Calculated properties

Q: What does HSE06 hybrid DFT give for a neutral Sb antisite on the As site (SbAs) (site 1 of 3) in Al7P3As3Sb [Imm2, No. 44] (28-atom cell)?
A: The calculated largest energy gap near the Fermi level is 1.481 eV and the calculated gap between the highest occupied and lowest unoccupied levels is 1.481 eV.

Task: estimate the r2SCAN meta-GGA result for BaAg2SiSTe3 [P1, No. 1].
Answer: lattice constant a 6.511 Å, b-axis length 6.867 Å and unit-cell parameter c 6.967 Å

Q: What does HSE06 hybrid DFT give for Sr2Pd4ZnSi3 [P-4m2]?
A: The bulk modulus B0 is 98 GPa.

Task: estimate the r2SCAN meta-GGA result for Nb6C3N [R3, No. 146].
Answer: DOS near EF (about ±0.4 eV) 0.424 states/eV per atom

Q: What does HSE12s give for the (010) surface of Hf2TiCrC4 [C2/m] (6.3 Å film) (remark: doubtful)?
A: The vacuum work function is 3.3 eV.

Q: What does HSE06 hybrid DFT give for Cd5HgO6 [C2/m, No. 12] (remark: doubtful)?
A: The calculated minimum direct band gap is 0.328 eV.

Task: estimate the GGA-PBEsol result for LaPt3Cu2 [P6/mmm, No. 191].
Answer: DOS near EF (about ±0.4 eV) 0.515 states/eV per atom

Task: estimate the r2SCAN meta-GGA result for the (100) surface of FrNaH2 [P4/nmm] (13.5 Å film).
Answer: surface energy per unit area 0.2 J m-2